[DFT (r2SCAN)] amorphous InGaZnO_x (In/Ga/Zn molar ratio 3/1/1), O atom (bonded to 3 In and 1 Ga; 3.29 Å from the defect) at an O vacancy with one H 2.2 Å away (charge -1; as H on metal; the missing O was bonded to 4 In; the metals nearest to the vacant site are In at 1.8 Å, In at 2.0 Å, In at 2.4 Å, In at 2.6 Å and In at 3.7 Å) (remark: not checked against measurements; a learned potential made the glass; it may ionize in a larger cell; metals trap two of the electrons, and in HSE06 such forms are almost never as stable as charge +1; without the cell's charged background, about 0.2 eV higher per unit of positive charge; with the core hole its sign may differ): initial-state ΔBE(O 1s) vs. the O mean in the defect-free film = -0.17 eV, ΔEB(O 1s, initial state) with respect to the same site in the defect-free cell = -0.23 eV
[DFT (r2SCAN)] amorphous-phase In₂O₃, O atom (bonded to 4 In; 3.43 Å from the defect) at an O vacancy holding one H (charge +1; as H on metal; the missing O was bonded to 4 In; nearest metals In at 2.1 Å, In at 2.1 Å, In at 2.4 Å, In at 2.5 Å and In at 3.5 Å) (remark: not checked against measurements; a learned potential made the glass; without the cell's charged background, about 0.2 eV higher per unit of positive charge; with the core hole its sign may differ): initial-state ΔBE(O 1s) vs. the O mean in the defect-free film = 0.03 eV, ΔEB(O 1s, initial state) with respect to the same site in the defect-free cell = 0.01 eV
[DFT (r2SCAN)] amorphous indium gallium oxide with an atomic In:Ga ratio of 1:1, O atom (bonded to 2 In and 1 Ga; to 3 In and 1 Ga without the defect; 3.72 Å from the defect) at an O vacancy (charge +2; the missing O was bonded to 3 In and 1 Ga; nearest metals In at 2.0 Å, In at 2.1 Å, Ga at 2.3 Å, In at 2.5 Å and Ga at 3.3 Å) (remark: not checked against measurements; a learned potential made the glass; without the cell's charged background, about 0.2 eV higher per unit of positive charge; with the core hole its sign may differ): initial-state ΔBE(O 1s) vs. the O mean in the defect-free film = 0.07 eV, ΔEB(O 1s, initial state) with respect to the same site in the defect-free cell = 0.33 eV
[DFT (r2SCAN)] amorphous In-Ga-Zn oxide (In:Ga:Zn = 1:1:4), O atom (bonded to 2 In and 1 Ga; 3.22 Å from the defect) at an O vacancy (charge 0; the missing O was bonded to 1 In and 3 Zn; nearest metals Zn at 1.5 Å, Zn at 1.6 Å, Zn at 1.6 Å, In at 2.4 Å and Zn at 3.6 Å) (remark: not checked against measurements; a learned potential made the glass; with the core hole its sign may differ): initial-state ΔBE(O 1s) vs. the O mean in the defect-free film = -0.30 eV, ΔEB(O 1s, initial state) with respect to the same site in the defect-free cell = 0.11 eV
[DFT (r2SCAN)] amorphous InGaZnO_x (In/Ga/Zn molar ratio 5/1/6), O atom (bonded to 3 In; 2.35 Å from the defect) at interstitial H (charge -1; as a hydroxyl; nearest metals Zn at 2.4 Å, Zn at 2.4 Å, In at 2.6 Å, In at 2.7 Å and Ga at 3.1 Å) (remark: not checked against measurements; a learned potential made the glass; it may ionize in a larger cell; metals trap two of the electrons, and in HSE06 such forms are almost never as stable as charge +1; without the cell's charged background, about 0.2 eV higher per unit of positive charge; with the core hole its sign may differ): initial-state ΔBE(O 1s) vs. the O mean in the defect-free film = -0.36 eV, ΔEB(O 1s, initial state) with respect to the same site in the defect-free cell = 0.05 eV
[DFT (r2SCAN)] amorphous indium gallium oxide with an atomic In:Ga ratio of 3:1, O atom (bonded to 4 In; 3.04 Å from the defect) at an O vacancy (charge 0; the missing O was bonded to 4 In; nearest metals In at 1.5 Å, In at 2.2 Å, In at 2.2 Å, In at 2.5 Å and In at 3.7 Å) (remark: not checked against measurements; a learned potential made the glass; with the core hole its sign may differ): initial-state ΔBE(O 1s) vs. the O mean in the defect-free film = 0.69 eV, ΔEB(O 1s, initial state) with respect to the same site in the defect-free cell = 0.26 eV
[DFT (r2SCAN)] amorphous InGaZnO_x (In/Ga/Zn molar ratio 1/2/1), O atom (bonded to 2 Ga and 1 Zn; 3.70 Å from the defect) at interstitial H (charge +1; as a hydroxyl; nearest metals Ga at 2.4 Å, Ga at 2.4 Å, Zn at 2.6 Å, Zn at 2.7 Å and In at 2.8 Å) (remark: not checked against measurements; a learned potential made the glass; without the cell's charged background, about 0.2 eV higher per unit of positive charge; with the core hole its sign may differ): initial-state ΔBE(O 1s) vs. the O mean in the defect-free film = -0.05 eV, ΔEB(O 1s, initial state) with respect to the same site in the defect-free cell = 0.06 eV
[DFT (r2SCAN)] amorphous gallium zinc oxide with an atomic Ga:Zn ratio of 1:2, O atom (bonded to 1 Ga and 2 Zn; 2.96 Å from the defect) at interstitial H (charge -1; as H on metal; nearest metals Zn at 1.6 Å, Zn at 1.7 Å, Zn at 2.3 Å, Zn at 2.5 Å and Ga at 2.9 Å) (remark: not checked against measurements; a learned potential made the glass; usually not the lowest form at this charge; without the cell's charged background, about 0.2 eV higher per unit of positive charge; with the core hole its sign may differ): initial-state ΔBE(O 1s) vs. the O mean in the defect-free film = -0.52 eV, ΔEB(O 1s, initial state) with respect to the same site in the defect-free cell = -0.14 eV
[DFT (r2SCAN)] amorphous InGaZnO_x (In/Ga/Zn molar ratio 1/3/6), O atom (bonded to 1 In, 1 Ga and 1 Zn; to 1 In, 1 Ga and 2 Zn without the defect; 3.40 Å from the defect) at an O vacancy (charge +2; the missing O was bonded to 3 In and 1 Zn; nearest metals Zn at 2.4 Å, In at 2.4 Å, In at 2.5 Å, In at 2.7 Å and In at 2.9 Å) (remark: not checked against measurements; a learned potential made the glass; includes a lasting rearrangement of the glass; without the cell's charged background, about 0.2 eV higher per unit of positive charge; with the core hole its sign may differ): initial-state ΔBE(O 1s) vs. the O mean in the defect-free film = 0.12 eV, ΔEB(O 1s, initial state) with respect to the same site in the defect-free cell = -0.03 eV
[DFT (r2SCAN)] amorphous gallium zinc oxide with an atomic Ga:Zn ratio of 1:1, O atom (bonded to 2 Ga and 1 Zn; 2.52 Å from the defect) at interstitial H (charge -1; as H on metal; nearest metals Zn at 1.6 Å, Zn at 1.7 Å, Ga at 3.2 Å, Ga at 3.2 Å and Ga at 3.5 Å) (remark: not checked against measurements; a learned potential made the glass; usually not the lowest form at this charge; includes a lasting rearrangement of the glass; without the cell's charged background, about 0.2 eV higher per unit of positive charge; with the core hole its sign may differ): initial-state ΔBE(O 1s) vs. the O mean in the defect-free film = -0.65 eV, ΔEB(O 1s, initial state) with respect to the same site in the defect-free cell = -0.12 eV
[DFT (r2SCAN)] amorphous In-Ga-Zn oxide (In:Ga:Zn = 1:1:2), O atom (bonded to 1 In, 1 Ga and 2 Zn; 2.81 Å from the defect) at an O vacancy (charge 0; the missing O was bonded to 2 In, 1 Ga and 1 Zn; nearest metals Ga at 1.6 Å, In at 1.9 Å, Zn at 2.3 Å, In at 2.7 Å and Ga at 3.0 Å) (remark: not checked against measurements; a learned potential made the glass; includes a lasting rearrangement of the glass; with the core hole its sign may differ): initial-state ΔBE(O 1s) vs. the O mean in the defect-free film = 0.48 eV, ΔEB(O 1s, initial state) with respect to the same site in the defect-free cell = 0.10 eV
[DFT (r2SCAN)] amorphous In-Zn oxide (In:Zn = 1:5), O atom (bonded to 2 In and 2 Zn; 3.40 Å from the defect) at an O vacancy holding one H (charge -1; as H on metal; the missing O was bonded to 2 In and 2 Zn; nearest metals Zn at 1.8 Å, In at 2.3 Å, In at 2.4 Å, Zn at 2.7 Å and Zn at 3.6 Å) (remark: not checked against measurements; a learned potential made the glass; it may ionize in a larger cell; metals trap two of the electrons, and in HSE06 such forms are almost never as stable as charge +1; without the cell's charged background, about 0.2 eV higher per unit of positive charge; with the core hole its sign may differ): initial-state ΔBE(O 1s) vs. the O mean in the defect-free film = -0.27 eV, ΔEB(O 1s, initial state) with respect to the same site in the defect-free cell = -0.43 eV
[DFT (r2SCAN)] amorphous indium gallium oxide with an atomic In:Ga ratio of 1:5, O atom (bonded to 1 In and 2 Ga; 3.46 Å from the defect) at interstitial H (charge -1; as a hydroxyl; nearest metals Ga at 2.3 Å, Ga at 2.7 Å, Ga at 2.7 Å, Ga at 2.7 Å and In at 2.8 Å) (remark: not checked against measurements; a learned potential made the glass; metals trap two of the electrons, and in HSE06 such forms are almost never as stable as charge +1; includes a lasting rearrangement of the glass; without the cell's charged background, about 0.2 eV higher per unit of positive charge; with the core hole its sign may differ): initial-state ΔBE(O 1s) vs. the O mean in the defect-free film = -0.08 eV, ΔEB(O 1s, initial state) with respect to the same site in the defect-free cell = 0.07 eV
[DFT (r2SCAN)] amorphous In-Ga oxide (In:Ga = 2:1), O atom (bonded to 1 In and 2 Ga; 3.27 Å from the defect) at interstitial H (charge -1; as a hydroxyl; nearest metals In at 2.5 Å, Ga at 2.7 Å, In at 2.8 Å, In at 2.8 Å and Ga at 2.9 Å) (remark: not checked against measurements; a learned potential made the glass; it may ionize in a larger cell; metals trap two of the electrons, and in HSE06 such forms are almost never as stable as charge +1; includes a lasting rearrangement of the glass; without the cell's charged background, about 0.2 eV higher per unit of positive charge; with the core hole its sign may differ): initial-state ΔBE(O 1s) vs. the O mean in the defect-free film = 0.37 eV, ΔEB(O 1s, initial state) with respect to the same site in the defect-free cell = -0.10 eV
[DFT (r2SCAN)] amorphous InGaZnO_x (In/Ga/Zn molar ratio 10/1/1), O atom (bonded to 3 In; 2.66 Å from the defect) at an O vacancy with one H 3.6 Å away (charge -1; as H on metal; the missing O was bonded to 3 In and 1 Zn; the metals nearest to the vacant site are In at 1.7 Å, In at 2.0 Å, In at 2.3 Å, In at 3.5 Å and In at 3.9 Å) (remark: not checked against measurements; a learned potential made the glass; it may ionize in a larger cell; metals trap two of the electrons, and in HSE06 such forms are almost never as stable as charge +1; without the cell's charged background, about 0.2 eV higher per unit of positive charge; with the core hole its sign may differ): initial-state ΔBE(O 1s) vs. the O mean in the defect-free film = -0.12 eV, ΔEB(O 1s, initial state) with respect to the same site in the defect-free cell = -0.13 eV
[DFT (r2SCAN)] amorphous gallium zinc oxide with an atomic Ga:Zn ratio of 5:1, O atom (bonded to 3 Ga; 2.72 Å from the defect) at interstitial H (charge -1; as a hydroxyl; nearest metals Ga at 2.4 Å, Ga at 2.5 Å, Ga at 2.5 Å, Ga at 2.7 Å and Ga at 2.9 Å) (remark: not checked against measurements; a learned potential made the glass; metals trap two of the electrons; includes a lasting rearrangement of the glass; without the cell's charged background, about 0.2 eV higher per unit of positive charge; with the core hole its sign may differ): initial-state ΔBE(O 1s) vs. the O mean in the defect-free film = 0.52 eV, ΔEB(O 1s, initial state) with respect to the same site in the defect-free cell = 0.40 eV